Computed values

formula; functional; remark; result
In0.375Al0.625N/In0.1875Ga0.8125N heterojunction, coherently strained to (10−10)-oriented In0.1875Ga0.8125N; HSE06 with spin–orbit coupling; the electron barrier from the first layer into the second missed its lab check; electron barrier from the first layer into the second -0.131 eV
GaP0.5Sb0.5/AlP0.8125Sb0.1875 heterojunction, coherently strained to (110)-oriented AlP0.8125Sb0.1875; HSE06 with spin–orbit coupling; the electron barrier from the first layer into the second and hole barrier from the first layer into the second missed their lab checks; electron barrier from the first layer into the second -0.160 eV
In0.25Al0.6875Ga0.0625N/Al0.25Ga0.75N heterojunction, coherently strained to (10−10)-oriented GaN; HSE06 with spin–orbit coupling; the electron barrier from the first layer into the second missed its lab check; electron barrier from the first layer into the second 0.285 eV
In0.0625Al0.9375As/In0.5Al0.5P heterojunction, coherently strained to (110)-oriented GaAs; HSE06 with spin–orbit coupling; -; electron barrier from the first layer into the second 0.057 eV
In0.6875Ga0.3125As/Al0.3125Ga0.6875P0.375Sb0.625 heterojunction, coherently strained to (001)-oriented InP; HSE06 with spin–orbit coupling; the electron barrier from the first layer into the second and hole barrier from the first layer into the second missed their lab checks; electron barrier from the first layer into the second 1.072 eV
Al0.0625Ga0.9375Sb/In0.4375Ga0.5625P0.3125Sb0.6875 heterojunction, coherently strained to (001)-oriented GaSb; HSE06 with spin–orbit coupling; -; "electron barrier from the first layer into the second -0.257 eV; calculated second layer's gap 0.467 eV"
Si0.5Ge0.5/Si0.375Ge0.625 on Si0.5Ge0.5(001); HSE06 with spin–orbit coupling; the electron barrier from the first layer into the second missed its lab check; electron barrier from the first layer into the second 0.074 eV
In0.375Al0.4375Ga0.1875P/GaAs heterojunction, coherently strained to (001)-oriented GaAs; HSE06 with spin–orbit coupling; -; electron barrier from the first layer into the second -0.183 eV
GaAs/Al0.875Ga0.125P0.75Sb0.25 heterojunction, coherently strained to (001)-oriented GaAs; HSE06 with spin–orbit coupling; the electron barrier from the first layer into the second and hole barrier from the first layer into the second missed their lab checks; electron barrier from the first layer into the second -0.041 eV
InAs/InP0.6875Sb0.3125 on InAs(001); HSE06 with spin–orbit coupling; -; "electron barrier from the first layer into the second 0.425 eV; calculated second layer's gap 0.602 eV"
AlAs/In0.5Al0.5P on AlP0.625Sb0.375(001); HSE06 with spin–orbit coupling; -; electron barrier from the first layer into the second 0.077 eV
GaAs/In0.4375Al0.5625P heterojunction, coherently strained to (110)-oriented GaAs; HSE06 with spin–orbit coupling; -; electron barrier from the first layer into the second 0.161 eV
Si0.40625Ge0.5Sn0.09375/Ge on Ge(001); HSE06 with spin–orbit coupling; the electron barrier from the first layer into the second missed its lab check; "electron barrier from the first layer into the second 0.058 eV; hole barrier from the first layer into the second -0.205 eV; calculated first layer's gap 0.863 eV"
In0.125Al0.4375Ga0.4375N/In0.1875Al0.8125N heterojunction, coherently strained to (0001)-oriented Mg0.1875Zn0.8125O; HSE06 with spin–orbit coupling; the electron barrier from the first layer into the second missed its lab check; electron barrier from the first layer into the second 0.231 eV
In0.4375Al0.4375Ga0.125As/AlP0.5Sb0.5 on InP(001); HSE06 with spin–orbit coupling; the electron barrier from the first layer into the second and hole barrier from the first layer into the second missed their lab checks; electron barrier from the first layer into the second 0.268 eV
In0.5Al0.5As0.0625P0.9375/GaAs heterojunction, coherently strained to (110)-oriented GaAs; HSE06 with spin–orbit coupling; -; electron barrier from the first layer into the second -0.192 eV